Simulation summary

Compound	Case	Method	Remark	⁶⁷Zn quadrupole coupling constant (C_Q) [MHz]
amorphous form of InGaZnO₄	Zn atom (bonded to 4 O; to 5 O without the defect; 3.88 Å from the defect) at an O vacancy (charge +2; the missing O was bonded to 1 In, 1 Ga and 1 Zn; nearest metals In at 2.2 Å, Ga at 2.4 Å, Zn at 2.7 Å, Zn at 2.8 Å and In at 3.2 Å)	HSE06 on r²SCAN geometries	such values missed their lab check; a learned potential made the glass	31.8